{"formula": "hexagonal Gd₃CuGeS₇", "sg": "P6₃, #173", "xc": "r2SCAN", "average spin moment per Gd atom including induced moments [μB]": 7}
{"formula": "rhombohedral magnesium palladium antimonide (Mg₂Pd₃Sb₂)", "sg": "R3m, #160", "xc": "r2SCAN", "Fermi-level DOS projected onto Pd 4d orbitals (per eV per Pd atom)": 0.28, "Fermi-level DOS projected onto Sb 5s orbitals (per eV per Sb atom)": 0.074, "Fermi-level DOS projected onto Sb 5p orbitals (per eV per Sb atom)": 0.66}